Computed values

Q: What does phonons alone in r²SCAN, at 300 K give for NbScTc (P4/nmm)?
A: The electron λ_mfp (300 K, r2SCAN, any SOC correction applied) is 10.3 nm and the intrinsic (phonon-limited) resistivity ρ_e-ph at T = 300 K (r²SCAN plus SOC correction, if any) is 15.52 micro-ohm cm.

Q: What does Boltzmann equation in r²SCAN give for Tl2S3 (Cc) (temperature: 300)?
A: The mean ratio of phonon line width to phonon frequency at 300 K (DFT-BTE, r2SCAN) is 15.60 %.

Q: What does DFT (r2SCAN) give for the (111) surface of B2 YRh (Pm-3m)?
A: The work function φ is 3.3 eV.

Q: What does DFT (r2SCAN) give for Os4Sc11 (Fm-3m)?
A: The bulk modulus B_0 is 107 GPa.

Q: What does r²SCAN, with a whole hole give for N3OZr4 (Pm-3m) (element: N, hole: whole)?
A: The N K-edge energy at the first inflection point (full core hole) is 397.5 eV, the N K-edge first-peak energy with a full core hole is 399.96 eV, the full-core-hole (FCH) N 1s photoabsorption cross section at the lowest-energy peak is 1.390 Mb and the N K-edge XAS energy at maximum intensity, E_max (FCH) is 404.2 eV.

Q: What does evGW0 from r²SCAN give for γ-Ca2O4Si?
A: The smallest direct gap from eigenvalue self-consistent GW0 is 7.74 eV.

Task: estimate the hybrid DFT (HSE06) result for chalcopyrite AlCuS2.
Answer: enthalpy of formation -1.0 eV per atom

Task: estimate the r²SCAN with independent particles and HSE06's gap result for Sr(IO3)2·H2O (P21/c) (gap: HSE06, wavelength: 589, thickness: 500).
Answer: variation of the optical absorption onset with polarisation 0.16 eV, optical absorption coefficient α at 589 nm 0.00 per μm, maximum theoretical power conversion efficiency (PCE) of a solar absorber layer 500 nm thick 0.0 %, electronic contribution to the relative permittivity at the independent-particle level 3.28 and Abbe number V_d 35.7

Task: estimate the DFT (PBEsol) result for BaGaK (P-3m1).
Answer: calculated energy band gap 0.0 eV

Q: What does hybrid DFT (HSE06) give for La3InTe6 (P21212)?
A: The calculated minimum vertical gap between the valence and conduction bands is 0.79 eV and the calculated E_g (with SOC) is 0.52 eV.

Task: estimate the DFT (r2SCAN) result for CuGaSeS (Cc) (temperature: 300).
Answer: lattice thermal conductivity along the c axis at 300 K (BTE, r2SCAN) 8.00 W/mK

Task: estimate the DFT (r2SCAN) result for Cd2S4Si(001) (I-4).
Answer: specific surface energy 0.5 J/m2

Task: estimate the DFT (r2SCAN) result for Al4Ca2O11Y2(10-1) (Cm).
Answer: specific surface energy 1.4 J/m2

Task: estimate the rev-vdW-DF2 result for MoSeTe (P-3m1).
Answer: mean atomic volume 23 A^3/atom

Task: estimate the DFT (r2SCAN) result for Mg3O6Te (R-3).
Answer: largest principal value of the r2SCAN BTE lattice thermal conductivity tensor at 300 K 8.38 W/mK

Task: estimate the DFT (PBEsol) result for HfNSc (P3m1).
Answer: net magnetic moment μ 0.0 μB per atom

Q: What does DFT (r2SCAN) give for Ga6Y(201) (P4/nbm)?
A: The specific surface energy is 0.8 J/m2.

Task: estimate the r²SCAN+rVV10 result for Al2SeTe2 (Cc) (temperature: 300).
Answer: lattice thermal conductivity along the c axis at 300 K (BTE, r2SCAN) 4.99 W/mK

Q: What does DFT (r2SCAN) give for Ca3CoNb2O9(001) (P21/c)?
A: The specific surface energy is 1.1 J/m2.

Task: estimate the DFT (r2SCAN) result for CsCl-type IrZr(221).
Answer: work function φ 3.5 eV

Task: estimate the DFT (r2SCAN) result for Cu4InLu (F-43m).
Answer: G-modulus 64 GPa and elastic modulus (E) 164 GPa

Task: estimate the DFT (r2SCAN) result for epsilon-NbN (P63/mmc).
Answer: net magnetic moment μ 0.0 μB per atom

Q: What does r²SCAN, with independent particles give for CuGdMg2 (Cmcm)?
A: The imaginary part of the film's refractive index at 365 nm is 2.25 and the n_film(365 nm) is 1.33.

Q: What does hybrid DFT (HSE06) give for Na2ZnSiTe4 (I-4)?
A: The calculated minimum vertical gap between the valence and conduction bands is 2.57 eV.